Simulation summary

With HISS, we obtain for W on Si's site in diamond cubic Si (Fd-3m) (net spin 2 μB at charge 0 and 1 μB at charge -1) (remark: such values missed their lab check) a full width at half maximum of the emission band at 0 K for hole capture at charge -1 of 0.11 eV. Calculations on the dissociative attachment of a free electron to TeF₄ (gas phase, products TeF₃⁻ and F) with ωB97M-V//ωB97X-D3(BJ) (remark: not checked against measurements) yield a thermodynamic energy threshold E_thr at 0 K of 1.30 eV. Calculations on Mn on Ga's site in wurtzite GaN (P63mc) (net spin 4 μB at charge 0 and 5 μB at charge -1) with HISS + one-dimensional multiphonon theory with HSE06 coupling (remark: other routes probably dominate; such values missed their lab check badly, and real capture can be far faster) yield a hole capture cross-section σp at 300 K via direct multiphonon emission, defect charge q = -1 before capture of 2.1e-19 cm². Calculations on an H atom (neighbours Ga at 1.58 Å (which has 3 O), Zn at 1.92 Å (3 O); nearest O at 2.53 and 2.62 Å) at an O vacancy holding one H (charge 0; as H on metal; the missing O was bonded to 2 Ga and 1 Zn; nearest metals Ga at 1.9 Å, Ga at 2.0 Å, Zn at 2.1 Å, Ga at 2.6 Å and Zn at 3.1 Å) in gallium zinc oxide (amorphous, 2 Ga per 1 Zn) with HSE06 on r2SCAN geometries (remark: not checked against measurements; a learned potential made the glass; this form is never the stable one in HSE06) yield a ¹H isotropic hyperfine coupling constant of 4.9 MHz, a ¹H A-tensor principal value (smallest by absolute value) of 3.8 MHz, a middle eigenvalue of the ¹H hyperfine matrix (ordered by magnitude) of 4.0 MHz and a strongest principal hyperfine coupling to the hydrogen-1 nucleus of 6.7 MHz.